DFT results

r²SCAN+SOC run on Na2AlGaSe4 (space group I-42m) finished: calculated E_g = 2.71 eV
PBEsol run on SrLiO2 (space group P4/mmm) (remark: doubtful: the cell is unstable against strain in DFT) finished: elastic stiffness coefficient c11 = 158.8 GPa, elastic stiffness coefficient c12 = 64.31 GPa, elastic stiffness coefficient c13 = 37.48 GPa, elastic stiffness coefficient c33 = 177.1 GPa, elastic stiffness coefficient c44 = 37.62 GPa
AM05 run on LiCa2AgCl6 (space group R3) finished: calculated E_g = 3.72 eV
HISS run on Ru4GeSi3 (space group R3) finished: calculated minimum direct energy gap = 1.057 eV
PBEsol run on LaYCuZn (space group P4mm) finished: elastic stiffness coefficient c13 = 52.59 GPa, elastic stiffness coefficient c33 = 88.21 GPa, elastic stiffness coefficient c44 = 30.46 GPa, directionally averaged bare plasma frequency = 4.105 eV, unscreened plasma energy in the basal plane = 4.247 eV, free-carrier plasma energy in the c direction = 3.807 eV
PBEsol on HSE06 bands + spin-orbit coupling run on BeZn2Se3 (space group P3m1) finished: one-third of the trace of the electron mobility tensor at room temperature = 683.7 cm² V⁻¹ s⁻¹, ab-plane electron mobility μ_e at room temperature = 673.2 cm² V⁻¹ s⁻¹, μ_e along c at room temperature = 704.7 cm² V⁻¹ s⁻¹, p-type carrier mobility at room temperature (orientational average) = 108.5 cm² V⁻¹ s⁻¹, μ_h,ab (300 K) = 138.9 cm² V⁻¹ s⁻¹, 300 K hole mobility along the crystallographic c axis = 47.86 cm² V⁻¹ s⁻¹
PBEsol run on Ti3Ir2In3 (space group P-62m) finished: softest optical mode frequency at q = 0 (negative if unstable) = 77.12 cm-1
PBEsol run on La2PdPtIn2Ga4 (space group C222) finished: volume per atom = 20.4 Å3/atom